First-principles data

Compound & Symmetry & Case & Theory & Remark & Result & experiment \\
\hline
sodium lithium strontium phosphide Na$_{2}$Li$_{2}$SrP$_{2}$ & R-3m & - & HSE06 & - & formation energy -0.8 eV/atom & - \\
IrCu intermetallic & C2/m & - & PBEsol & - & lowest optical phonon at the zone centre (negative if imaginary) 84.66 cm⁻¹ & - \\
IrZn2Ge & P63/mmc & (0001) surface, 8.2 Å film & LDA+SOC & - & surface energy 1.3 J/m2 & - \\
Y$_{3}$Cu$_{2}$Zn$_{4}$ intermetallic & - & slab cut parallel to the (001) plane, about 8 Å thick, orientation given in the ordered crystal's axes, with scandium in place of the outermost yttrium & PBEsol & - & density of states within about 0.2 eV of the Fermi level 0.964 states/eV per atom & - \\
β-SO$_{3}$ & - & platinum atom occupying a sulfur lattice site, 12.5% Pt doping & r²SCAN+rVV10 & - & calculated gap between filled and empty levels 1.197 eV & - \\
nickel bismuth oxide NiBiO$_{4}$ & I4$_{1}$md & (110) face, slab thickness = 9.5 Å & HSE06 & - & ionization energy 7.8 eV & - \\
tantalum chromium boride TaCrB$_{4}$ & P6/mmm & titanium atom occupying a chromium lattice site, 1/4 substitution & MS-B86bl & doubtful: it includes the strain energy of another functional's geometry & substitution energy -2.2 eV & - \\
Yb3Pt4 & R-3 & - & HLE17 & - & density of states within about 0.4 eV of the Fermi level 0.377 states/eV per atom & - \\
As3 Ga2 In2 P1 & C2 & neutral arsenic vacancy (site 1 of 2), 32-atom cell, chemical potentials of the pure elements & MACE-MPA-0+D3(BJ) (machine-learned potential) & - & formation energy 2.2 eV & - \\
rubidium potassium iron oxide Rb$_{4}$K$_{2}$Fe$_{2}$O$_{5}$ & Cm & nickel atom occupying an iron lattice site (site 1 of 2), 1/4 substitution & PBEsol & - & calculated widest gap near the Fermi level 0.787 eV; calculated gap between filled and empty levels 0.787 eV & - \\
barium lanthanum iron oxide BaLaFeO$_{4}$ & I4mm & (100) face, slab thickness = 3.8 Å & HSE06 & doubtful: it includes the strain energy of another functional's geometry & surface energy 0.6 J/m2 & - \\
Ge1 S5 Sc6 & C2/m & phosphorus atom occupying a sulfur lattice site (site 3 of 3), 1/20 substitution & r²SCAN+rVV10 & - & density of states within about 0.4 eV of the Fermi level 0.422 states/eV per atom & - \\
titanium copper hydride Ti$_{2}$CuH$_{2}$ & I4/mmm & (100) face, slab thickness = 9.3 Å & OFR2 & - & density of states within about 0.2 eV of the Fermi level 0.647 states/eV per atom & - \\
calcium lanthanum sulfide CaLa$_{5}$S$_{8}$ & I-4 & gadolinium atom occupying a lanthanum lattice site (site 1 of 2), 1/10 substitution & HSE06 & doubtful: the cells may be in different spin or electronic states, so their differences needn't come from the stated change & density of states within about 0.4 eV of the Fermi level 0.215 states/eV per atom & - \\
manganese silicide Mn$_{3}$Si$_{4}$ & I4/mmm & (101) face, slab thickness = 8.5 Å & r²SCAN+rVV10 & - & work function 4.7 eV & - \\
RuCo2NiAl4 & C2 & Mn substituting for Ru, 1 in 4 & r2SCAN & doubtful: the cells may be in different spin or electronic states, so their differences needn't come from the stated change & mean distance from the doped site to its 14 nearest neighbours 2.684 Å; change in volume per atom -0.028 % & - \\
Mg$_{3}$TiNi$_{4}$ intermetallic & P4/mmm & - & PBEsol & - & lowest optical phonon at the zone centre (negative if imaginary) 87.83 cm⁻¹ & - \\
indium gallium aluminum arsenide In$_{3}$GaAl$_{8}$As$_{12}$ & Cm & - & SCAN & doubtful: it includes the strain energy of another functional's geometry & energy of mixing from InAl2As3 and GaAl2As3 in the Imm2 structure 2.243 meV/atom & - \\
Be$_{2}$Re intermetallic & - & slab cut parallel to the (10-10) plane, with a thickness of about 11 Å & HSE06 & - & work function 4.6 eV & - \\
potassium chloride KCl & - & oxygen atom occupying a chlorine lattice site, 25% O doping & TASK & - & net spin moment of the cell 1 μB; largest spin moment on one atom 0.599 μB & - \\
cadmium mercury telluride CdHg$_{4}$Te$_{5}$ & Imm2 & (100) face, slab thickness = 9.2 Å & HLE16 & - & electron affinity 5.2 eV & - \\
Ta2NbSi3C6 & P3m1 & neutral Nb-on-Si antisite (site 1 of 3), 36-atom cell & r2SCAN & - & density of states within about 0.4 eV of the Fermi level 0.175 states/eV per atom & - \\
zincblende HgSe & F-43m & - & HSE06 & - & calculated band gap 0.0 eV & band gap 0.0 eV (zero-gap material) \\
lithium gold bromide LiAuBr$_{2}$ & R-3m & - & PBEsol & - & mean electron effective mass 0.40 m_e & - \\